Computed values

Q: What does PBEsol, harmonic give for CaZr3As4 (#221) (element: Zr)?
A: The single-axis r.m.s. vibration amplitude of zirconium at 298 K calculated with the PBEsol functional is 0.086 angstrom.